Q: What does r2SCAN+rVV10 give for a short-circuited Ir(111)/wurtzite ZnO(0001)/Ir(111) capacitor (8 cation planes thick, fcc Ir strained to fit the film, abrupt single-domain model, at the interface that the polarization points away from) (remark: not checked against measurements)?
A: The O(film)–Ir(electrode) contacts per unit interface area is 11.1 per nm², the minimum distance between O in the film and Ir in the electrode is 2.17 angstrom, the average O(film)–Ir(electrode) contact distance is 2.18 angstrom, the Zn(film)–Ir(electrode) contacts per unit interface area is 3.7 per nm², the minimum distance between Zn in the film and Ir in the electrode is 2.63 angstrom and the average Zn(film)–Ir(electrode) contact distance is 2.63 angstrom.

Q: What does r2SCAN+rVV10 give for a short-circuited Ir(001)/KNbO$_3$(001)/Ir(001) capacitor with a tetragonal P4mm film (17 cation planes thick, ending in NbO2, fcc Ir strained to fit the film, abrupt single-domain model, at the interface that the polarization points away from) (remark: not checked against measurements)?
A: The O(film)–Ir(electrode) contacts per unit interface area is 12.7 per nm², the minimum distance between O in the film and Ir in the electrode is 2.08 angstrom, the average O(film)–Ir(electrode) contact distance is 2.08 angstrom, the Nb(film)–Ir(electrode) contacts per unit interface area is 25.4 per nm², the minimum distance between Nb in the film and Ir in the electrode is 2.87 angstrom and the average Nb(film)–Ir(electrode) contact distance is 2.87 angstrom.

Task: estimate the r2SCAN+rVV10 result for a shorted capacitor of tetragonal (P4mm) KNbO3 (001) between Ir-ended IrAl(001) electrodes (17 cation planes thick, ending in NbO2, CsCl-type IrAl strained to fit the film, abrupt single-domain model, at the interface that the polarization points toward) (remark: not checked against measurements; the electrode is strained by up to 6.1%).
Answer: O(film)–Ir(electrode) contacts per unit interface area 12.7 per nm², minimum distance between O in the film and Ir in the electrode 2.11 angstrom, average O(film)–Ir(electrode) contact distance 2.11 angstrom, Nb(film)–Ir(electrode) contacts per unit interface area 25.4 per nm², minimum distance between Nb in the film and Ir in the electrode 2.81 angstrom and average Nb(film)–Ir(electrode) contact distance 2.81 angstrom